First-principles data

Crystal  Space group  System  Theory  Remark  Result
bixbyite In2O3  -  copper incorporated on the indium sublattice, charge -1, spin 1/2, on the In site with 6 O at a mean 2.19 Å, about C2 symmetry, nucleus: In with 6 O at 2.13 to 2.27 Å, 3.41 Å from the atom with the most spin, mean of 2 alike  DD-PBE0 on HSE06 geometries  the isotropic part lacks core polarization  isotropic ¹¹⁵In hyperfine coupling a -10.4 MHz; axial ¹¹⁵In hyperfine coupling b (A∥ = a + 2b) 0.25 MHz
alpha-quartz SiO2  P3221  Ga on Si's site next to N on O's site, charge +1, spin 1/2, about C1 symmetry, nucleus: Si with 4 O at 1.58 to 1.73 Å, 2.83 Å from the atom with the most spin  HSE  the isotropic part lacks core polarization  principal ²⁹Si hyperfine value (smallest in size) 7.15 MHz; principal ²⁹Si hyperfine value (middle in size) 8.28 MHz; principal ²⁹Si hyperfine value (largest in size) 9.14 MHz
reaction SiN(CH3)2* + H* → HN(CH3)2* + Si* on Si-terminated hexagonal MoSi2(10-11)  -  -  rev-vdW-DF2  not checked against measurements  reaction energy (each species adsorbed separately) 0.28 eV
cleavage of the Si–Si bond in the Si cluster model SiH2(OH)-Si(OH)3 by aqueous F⁻  -  3 additional explicit water molecules, 1 M etchant, associative mechanism  DLPNO-CCSD(T)/CBS//B3LYP-D4 plus ωB97M-V/SMD solvation  this method missed its lab check; the vibrations don't confirm a saddle  Gibbs energy of the first transition state relative to the separated reactants (Si-F forms, 25 °C) 42.0 kJ/mol
non-crystalline In–Ga–Zn oxide with [In]:[Ga]:[Zn] = 1:3:2  -  O atom (neighbours Ga at 1.87 Å (which has 4 O), Zn at 1.95 Å (4 O), In at 2.15 Å (6 O), In at 2.24 Å (6 O)), defect-free, melt-quenched sample 2, broadened by 1 eV, energy scale aligned to the experimental peak of ZnO  r2SCAN with half a core hole  not checked against measurements; a learned potential made the glass  peak cross-section of the O K-edge absorption (1st of 3 peaks) 1.02 Mb; peak cross-section of the O K-edge absorption (2nd of 3 peaks) 0.99 Mb; peak cross-section of the O K-edge absorption (3rd of 3 peaks) 1.03 Mb
V_O defect in the interface region of a-Al2O3 on a-InGa3Zn2O8  -  distance to interface 1 = 0.3 Å, in a-InGa3Zn2O8, neighbors 1 × Al, 1 × Ga, 1 × Zn, EF − E_VBM(a-InGa3Zn2O8) = 0, μ from the O2 molecule  r²SCAN  one site in one model; includes a wider rearrangement of the stack; not converged with the cell's size; a lower structure may be missing; not checked against measurements  formation energy (charge +2) 0.02 eV
organosilica glass (SiCOH) with Si:CH3 = 3:1 (model composition Si30C10O55H30)  -  reaction Si-O + HCl → Si-Cl + H-O of one molecule with one Si-O bond, for a single site chosen for its low-energy product, bond length 1.63 Å, the Si under attack bound to 3 O and 1 C and the departing O to 2 Si at 151° to that bond  r2SCAN on r2SCAN+rVV10 geometries  not checked against measurements; the glass is a bond-switching model  energy of the molecule beside the bond before it reacts (relative to the free gas and the empty glass) 0.14 eV
an In vacancy with added H near the interface of amorphous Al2O3 on amorphous In3GaZn2O8  -  2.3 Å into the amorphous In3GaZn2O8 from interface 1  HISS  one site in one model; shallow levels aren't counted; the passivant doesn't stay bonded at the defect; the defect moves or rebonds away from this site; includes a wider rearrangement of the stack; its depth differs with its charge  stable charge with the Fermi level at the VBM of amorphous In3GaZn2O8 3 e; stable charge with the Fermi level at the CBM of amorphous In3GaZn2O8 -2 e
gas-phase reaction Ru(C2H5)Cp(CO)2 → RuHCp(CO)2 + C2H4  -  -  r2SCAN-D4//PBE0-D3(BJ)  not checked against measurements  reaction enthalpy at 298 K 69.0 kJ/mol
non-crystalline In–Ga–Zn oxide with [In]:[Ga]:[Zn] = 2:1:3  -  Ga atom (neighbours O at 1.82, 1.86, 1.87 and 1.88 Å; nearest metal Ga at 2.74 Å), no defects, quench #1  r2SCAN ΔSCF  not checked against measurements; a learned potential made the glass  core-level Ga 2p binding-energy shift (relative to its element's mean in the defect-free film) 0.10 eV
neutral Na atom interacting with a neutral Mn atom in vacuum  -  state: lowest found, energy reference: free atoms  scalar-relativistic CCSD(T)  not checked against measurements  interaction energy (0.45 Å apart) 776.9 eV; interaction energy (0.5 Å apart) 562.4 eV; interaction energy (0.6 Å apart) 319.1 eV; interaction energy (0.7 Å apart) 198.6 eV; interaction energy (0.8 Å apart) 130.5 eV; interaction energy (0.9 Å apart) 86.14 eV
H interstitial in 1:1:4 (In:Ga:Zn) amorphous In-Ga-Zn oxide  -  charge -1, hydroxyl O bonded to Ga at 1.89 Å and Zn at 2.05 and 2.26 Å, next O at 1.95 Å from H  r²SCAN  a learned potential made the glass; this method's wavenumbers just missed their lab check  harmonic O-H stretch wavenumber 3552 cm-1; O-H bond length 0.976 Å; Bader charge of H 0.61 e
non-crystalline In–Ga–Zn oxide with [In]:[Ga]:[Zn] = 3:1:2  -  Zn atom (neighbours O at 1.89, 2.03 and 2.08 Å; H at 1.63 Å; nearest metal Ga at 2.99 Å; 1.63 Å from the defect) at an O vacancy holding two H (charge 0; as two H on metals; the missing O was bonded to 1 In, 1 Ga and 2 Zn; nearest metals Zn at 1.9 Å, Ga at 1.9 Å, Zn at 2.2 Å, In at 2.8 Å and Ga at 3.4 Å)  r2SCAN ΔSCF  not checked against measurements; a learned potential made the glass  core-level Zn 2p binding-energy shift (relative to its element's mean in the defect-free film) -0.05 eV
Ge(100) slab with H surface coverage of 12.5 atoms per square nanometre, built from the bare p(2×2) surface with buckled dimers  -  reaction 1/2 H2(g) → H(surface), surface area of 1.28 nm² per cell  r2SCAN+rVV10  this method missed its lab check on metals; a rebuilt layer, which a real surface needn't reach  mean reaction energy (from zero up to this coverage) -0.29 eV; mean reaction energy (from 9.4 per nm² up to this coverage) 0.15 eV
Si-Si bond cleavage in SiH2(SiH3)-SiH3 (a cluster model of silicon) by HF2⁻ in aqueous solution  -  3 additional explicit water molecules, 1 M etchant, associative mechanism  ωB97M-V/SMD//B3LYP-D4  this method missed its lab check  electronic energy of the fourth transition state relative to the separated reactants (2 H transfers) 48.2 kJ/mol; electronic energy of the product complex relative to the separated reactants -119.2 kJ/mol
hexagonal Hf  P63/mmc  In substituting for Hf at the I2 intrinsic stacking fault on (0001)  r²SCAN  -  distance from In to its nearest atom (on the site nearest the fault plane) 3.16 Å; distance from In to its nearest atom (far from the fault) 3.135 Å; relaxation volume (far from the fault) -1.6 Å³